DFT results

crystal  symmetry  functional  remark  result  measured
SrHfV$_{2}$O$_{8}$  C2/m, No. 12  r²SCAN  -  elastic stiffness constant C$_{11}$ 72.3 GPa; elastic stiffness constant C$_{12}$ 43.7 GPa; elastic stiffness constant C$_{13}$ 28.6 GPa; elastic stiffness constant C$_{22}$ 168 GPa; elastic stiffness constant C$_{23}$ 56.1 GPa; elastic stiffness constant C$_{33}$ 110 GPa  -
LaZrCu  Cmcm  r²SCAN  -  optical absorption per unit volume of a small spherical particle in water between 400 and 700 nm 15 μm²/μm³; optical absorption per unit volume of a small spherical particle in water between 700 and 1350 nm 5.0 μm²/μm³  -
Sr$_{6}$Mn$_{2}$RuO$_{12}$  C2/m, No. 12  r2SCAN+U  -  avg. Bader charge (Sr) 1.60 e; avg. Bader charge (Mn) 1.90 e; avg. Bader charge (Ru) 2.07 e; avg. Bader charge (O) -1.29 e  -
PdP2O6  Pmna  r2SCAN shifted to the HSE06 gap  -  index of refraction for a-polarized light (589 nm) 1.76; real part of the refractive index for E ∥ b at 589 nm 1.75; refractive index n$_{c}$ at 589 nm 1.64  -
Cs$_{2}$TcBrCl$_{5}$  I4mm, No. 107  r2SCAN+rVV10  -  formation enthalpy -1.72 eV atom⁻¹  -
SrLaFeTiO$_{6}$  F-43m, No. 216  HSE06  -  magnitude of the largest Fe magnetic moment within atomic spheres 4.01 Bohr magnetons  -
Ca3HoSb3  Cc  r2SCAN+rVV10  -  avg. Bader charge (Ca) 1.38 e; avg. Bader charge (Ho) 1.61 e; avg. Bader charge (Sb) -1.92 e  -
SrCaRh  Cmce, No. 64  r²SCAN  -  avg. Bader charge (Sr) 1.15 e; avg. Bader charge (Ca) 1.12 e; avg. Bader charge (Rh) -2.27 e  -
CuF$_{2}$  Cmmm, No. 65  r2SCAN shifted to the HSE06 gap  -  index of refraction for a-polarized light (589 nm) 1.78; real part of the refractive index for E ∥ b at 589 nm 1.49; refractive index n$_{c}$ at 589 nm 1.80  -
BaLaZn$_{2}$  P4/mmm, No. 123  r²SCAN  -  N(E$_{F}$) 0.61 per eV per atom  -
MnAuGa  P-6m2  r²SCAN  -  ρλ along the worst axis 17.3 ×10⁻¹⁶ Ω m²  -
Ta5CrMn4  P4/mmm  r²SCAN  metallic, and in good metals electrons carry most of the heat  bulk modulus divided by modulus of rigidity 2.01; longitudinal sound velocity 5.42 km/s; shear wave velocity 2.97 km/s; average sound velocity 3.31 km/s; Debye temperature 406 K; theoretical minimum κ$_{L}$ 1.1 W m-1 K-1  -
Co$_{2}$Ge$_{3}$Se$_{3}$  R-3, No. 148  r²SCAN  -  hull distance 0.0 meV per atom; cohesive energy of the solid 3.90 eV atom⁻¹; D$_{calc}$ 6.67 g/cc  CoGe1.5Se1.5 (alloy, rhombohedral, R-3): density = 6.643 g/cm³ (X-ray density)
Li$_{2}$TlNpO$_{6}$  R3, No. 146  HSE06  -  calculated band-gap energy 2.37 eV  -
Sr$_{2}$PtAgZn$_{6}$  C2/m, No. 12  r²SCAN  -  reflectance at a wavelength of 450 nm 62 %; reflectance at a wavelength of 550 nm 66 %; reflectance at a wavelength of 633 nm 68 %; reflectance at a wavelength of 650 nm 69 %  -
Y$_{2}$TeO$_{6}$  P2$_{1}$/c, No. 14  r²SCAN  -  energy separation ΔE to the next valence band 0.00 eV  -
SrIr$_{3}$Si$_{2}$  P6/mmm, No. 191  r²SCAN  -  average volume of strontium atoms by Bader partitioning 16.6 Å³; average volume of iridium atoms by Bader partitioning 21.3 Å³; average volume of silicon atoms by Bader partitioning 10.1 Å³  -
SrAu$_{2}$Ge$_{2}$  I4/mmm, No. 139  r²SCAN  -  V$_{zz}$(Sr) -0.59 ×10²¹ V/m²; quadrupole asymmetry parameter for strontium 0.00; magnitude of the Sr quadrupole coupling constant 4.36 MHz; highest ν$_{NQR}$(Sr) 0.726 MHz; V$_{zz}$(Ge) 3.67 ×10²¹ V/m²; quadrupole asymmetry parameter for germanium 0.00  -
Ba$_{4}$RhTi$_{3}$O$_{12}$  P3m1, No. 156  r²SCAN  -  avg. Bader charge (Ba) 1.60 e; avg. Bader charge (Rh) 1.55 e; avg. Bader charge (Ti) 2.29 e; avg. Bader charge (O) -1.24 e  -
FeIr2Ge4  C2/m  r²SCAN  -  elastic stiffness constant C$_{46}$ -0.9 GPa  -
Li$_{2}$Pt(OH)$_{6}$  P-3, No. 147  r2SCAN+rVV10  -  calculated band-gap energy 3.08 eV  -
Rb$_{3}$Mn$_{2}$I$_{2}$Br$_{5}$  I4/mmm, No. 139  r2SCAN+U+rVV10 shifted to the HSE06 gap  -  real part of the refractive index at 589 nm with the electric field perpendicular to c 1.89; refractive index n$_{c}$ at 589 nm 1.92  -
LaCuAlGe$_{2}$  I-4m2, No. 119  r²SCAN  -  magnitude of the Cu quadrupole coupling constant 6.54 MHz; highest ν$_{NQR}$(Cu) 3.27 MHz; V$_{zz}$(Al) -0.27 ×10²¹ V/m²; quadrupole asymmetry parameter for aluminum 0.00; magnitude of the Al quadrupole coupling constant 0.942 MHz; highest ν$_{NQR}$(Al) 0.282 MHz  -
Ag$_{3}$AsS$_{4}$  Pmn2$_{1}$, No. 31  r²SCAN  -  m$_{e}$* 0.20 mₑ  -
Ca$_{2}$LaTaO$_{6}$  C2/m, No. 12  HSE06  -  calculated minimum vertical gap between the valence and conduction bands 5.14 eV; calculated fundamental gap including spin–orbit effects 4.92 eV; calculated smallest direct gap including spin–orbit coupling (SOC) 5.13 eV  -
Li$_{2}$LaCeO$_{2}$Se$_{2}$  P4mm, No. 99  r2SCAN shifted to the HSE06 gap  -  real part of the refractive index at 589 nm with the electric field perpendicular to c 2.16; refractive index n$_{c}$ at 589 nm 2.10  -
TaNiPd$_{2}$  I4/mmm, No. 139  r²SCAN  -  optical absorption per unit volume of a small spherical particle in water between 400 and 700 nm 7.2 μm²/μm³; optical absorption per unit volume of a small spherical particle in water between 700 and 1350 nm 3.3 μm²/μm³  -
Y$_{3}$CoZn  P-1, No. 2  r²SCAN  -  plasma energy ħω_p 1.93 eV; Fermi velocity v$_{F}$ (rms) 2.26 ×10⁵ m/s; product of electrical resistivity ρ and carrier mean free path λ 31.8 ×10⁻¹⁶ Ω m²; minimum unscreened plasma frequency 1.25 eV; ω$_{p}$,max 2.47 eV; resistivity–mean free path product along the best axis 19.9 ×10⁻¹⁶ Ω m²  -
ZrTi6Pb4  R-3m  r²SCAN  -  V$_{zz}$(Zr) -6.72 ×10²¹ V/m²; quadrupole asymmetry parameter for zirconium 0.03; magnitude of the Zr quadrupole coupling constant 28.6 MHz; highest ν$_{NQR}$(Zr) 8.58 MHz; V$_{zz}$(Ti) -3.54 ×10²¹ V/m²; quadrupole asymmetry parameter for titanium 0.05  -
cubic Laves phase TiCo$_{2}$  -  r²SCAN  -  unscreened free-carrier plasma energy ħω_p 3.36 eV; lowest volume plasmon energy E$_{p}$ 9.81 eV; plasmonic quality factor −ε$_{1}$/ε$_{2}$ at 633 nm 0.30; solar absorptance of an opaque sample 36 %; luminous transmittance T$_{lum}$ for a 10 nm thin film 20 %; mean imaginary dielectric constant ε₂ due to interband transitions at wavelengths of 800 to 2500 nm 60  -
Zr$_{2}$NiGeSi  C2/m, No. 12  r²SCAN  -  volume 16.4 Å³/atom  -
Tl$_{3}$PaU$_{2}$Te$_{6}$  C2/m, No. 12  r2SCAN+rVV10  -  net magnetic moment μ 0.00 Bohr magnetons per atom  -